When a sodium dopant on a hafnium site in monoclinic HfO₂ in P2₁/c, #14 (charge -2, spin 1/2, about C1 symmetry, nucleus: Hf with 7 O at 2.04 to 2.26 Å, 4.01 Å from the atom with the most spin) is calculated with r2SCAN on HSE06 geometries (remark: this charge is never the stable one; the isotropic part lacks core polarization), the ¹⁷⁷Hf isotropic hyperfine parameter a_iso is 9.30 MHz and the axial hyperfine constant b of hafnium-177 with A∥ = a + 2b is 3.32 MHz.